Simulation summary

| crystal | space group | system | theory | remark | formation enthalpy [eV] |
|---|---|---|---|---|---|
| ordered GaP<sub>0.75</sub>As<sub>0.25</sub> | Pm, monoclinic | neutral phosphorus vacancy (site 4 of 6), 32-atom cell, from the pure elements | DFT-HSE06 | doubtful: it includes the strain energy of another functional's geometry | 3.61 |
| SrLaCoH<sub>6</sub> | F-43m, cubic | neutral lanthanum self-interstitial, 36-atom cell, from the pure elements | DFT-PBEsol | - | 4.05 |
| Mg<sub>2</sub>RuPt<sub>9</sub> | P4/mmm, tetragonal | neutral boron interstitial, 24-atom cell, from the pure elements | DFT-PBEsol | doubtful | 0.18 |
| Hf4FeIr3 | I4/mmm | neutral Ir vacancy (8-fold site), 32-atom cell, from the pure elements | r²SCAN+rVV10 | doubtful: it includes the strain energy of another functional's geometry | 3.13 |
| monoclinic InGaAl4Sb6 | Pm | neutral aluminum-on-indium antisite defect (Al_In), 48-atom supercell, referenced to the pure elements | r²SCAN+rVV10 | - | -0.16 |
| Sr<sub>2</sub>CaPbS<sub>4</sub> | P2/m, monoclinic | neutral lead antisite on the calcium site, 32-atom cell, from the pure elements | DFT-PBEsol | - | 3.31 |
| inverse spinel NiAl<sub>2</sub>O<sub>4</sub> | Imma, orthorhombic | neutral lithium interstitial, 28-atom cell, from the pure elements | DFT-HSE06 | doubtful: it includes the strain energy of another functional's geometry | 2.02 |
| GaAl<sub>2</sub>N<sub>2</sub>As | P1, triclinic | neutral aluminum vacancy (next to 1 N), 24-atom cell, from the pure elements | DFT-PBEsol | - | 1.65 |